First-principles data

Sn2GeSiO8 (Cmmm, orthorhombic) was studied in PBE0@PBE, where its calculated widest DOS gap near the Fermi level EF equals 3.627 eV and its calculated ε(lowest unoccupied) − ε(highest occupied) equals 3.627 eV. Within DFT (LDA), CoCuAl3 (P3m1, trigonal) is found to have a volume of 13.4 Å³ per atom. Within PET-OMAD-S (machine-learned potential), Ga6P3SbAs2 (C2, monoclinic) is found to have a longitudinal wave velocity of the polycrystalline aggregate of 4.973 km/s, a transverse elastic wave velocity in the polycrystal of 2.848 km/s and a Debye temperature (elastic) of 335.1 K. The (110) face of Ru2Pt2NiAl5 (P4mm, tetragonal) (6.5 Å film) was studied in DFT-r2SCAN, where its electronic density of states near the Fermi level (within about 0.2 eV) equals 0.421 states/eV per atom. Within HSEsol, ordered Mg0.5Zn0.5Se (P3m1, trigonal) is found to have a calculated widest DOS gap near the Fermi level EF of 2.481 eV and a calculated ε(lowest unoccupied) − ε(highest occupied) of 2.481 eV. Experiment gives Sn (I41/amd) a mean surface energy of 0.685 J/m² (at the melting point). Within DFT-PBEsol, the (001) face of Sn (elemental tin) (Cmce, orthorhombic) (12.9 Å film) (remark: doubtful: it includes the strain energy of another functional's geometry) is found to have a surface energy σ of 0.47 J/m². The (110) face of diamond cubic elemental silicon (Fd-3m, cubic) (5.8 Å film, hydrogen-capped) was studied in revTPSS, where its ionization energy equals 4.94 eV. The (0001) surface of corundum-type Ti2O3 (R-3c) (7.0 Å film) was studied in AM05, where its electronic density of states near the Fermi level (within about 0.2 eV) equals 1.203 states/eV per atom. Within DFT-PBEsol, ZrGeO4 (zirconium orthogermanate) (Cmmm, orthorhombic) is found to have an a of 6.542 Å, a unit-cell edge length b of 6.675 Å, a cell length c of 3.053 Å, a D_calc of 5.676 g cm⁻³, an average nearest-neighbour interatomic distance of 1.945 Å and a minimum nearest-neighbour distance of 1.900 Å. Within DFT-HSE06, a sheet of Al2SeS (P63mc) (2 layers) is found to have a calculated band gap of 2.46 eV. Within SevenNet-0 (machine-learned potential), N_{O} in CuO (copper monoxide) (P42/mmc, tetragonal) (1 in 16) is found to have a substitution energy of 2.64 eV. In3GaO6 (R3) was studied in PBEsol+D3(BJ), where its volume equals 11.9 Å³ per atom. When bulk HfO2 (phase not stated) is measured, the band gap is 5.8 eV. Within DFT-PBE, the (010) face of ferroelectric orthorhombic hafnium dioxide (10.1 Å film) is found to have a calculated band gap of 3.56 eV. SnSi2Ge3C6 (Cm) was studied in GFN1-xTB (tight binding), where its electron band mass equals 0.41 m₀. The (010) face of ordered Sn0.5Ge0.5Te (Cm, monoclinic) (8.6 Å film) was studied in DFT (LDA) (remark: doubtful: it includes the strain energy of another functional's geometry), where its surface energy σ equals 0.39 J/m². Within DFT-r2SCAN, TiW7 (Cmmm, orthorhombic) is found to have a volume of 15.9 Å³ per atom. W2SeTe3 (C2/m) was studied in HSE06@PBE, where its calculated direct band gap equals 1.424 eV. Neutral V_{Ga} (next to 1 P and 3 Sb) in ordered GaP0.5Sb0.5 (P3m1, trigonal) (36-atom cell) was studied in DFT-PBEsol (remark: doubtful), where its electronic density of states near the Fermi level (within about 0.4 eV) equals 0.162 states/eV per atom. Ag_{Sn} in ordered Sn0.5Ge0.5O2 (P-421m, tetragonal) (1 in 4) was studied in DFT-PBEsol (remark: doubtful), where its total magnetic moment per cell equals 0.500 Bohr magnetons and its largest local magnetic moment (spin contribution) equals 0.168 Bohr magnetons. Within DFT-r2SCAN, the (010) surface of SnSi2Ge3 (Imm2) (18.2 Å film, hydrogen-capped) is found to have a surface energy referenced to the bulk and molecular H2 of 0.242 J/m². Within PBEsol+D3(BJ), the (0001) surface of beta-Ge3N4 (P63/m) (7.8 Å film) (remark: doubtful: it includes the strain energy of another functional's geometry) is found to have a surface energy σ of 2.36 J/m². The (10-10) surface of Al5GaN6 (P31m) (4.7 Å film) was studied in DFT (LDA) (remark: doubtful: it includes the strain energy of another functional's geometry), where its surface energy σ equals 2.62 J/m². Within DFT-PBE, Ta5NbC3 (Cm, monoclinic) is found to have an average nearest-neighbor distance around C (CN = 6) of 2.190 Å. Neutral Cr_{i} in Cr2S3 (dichromium trisulfide) (R-3, rhombohedral) (30-atom cell) was studied in DFT (LDA) (remark: doubtful: the moment doesn't fit the electron count, so bands are partly filled on this k-mesh), where its total magnetic moment per cell equals 5.465 Bohr magnetons and its largest local magnetic moment (spin contribution) equals 2.035 Bohr magnetons.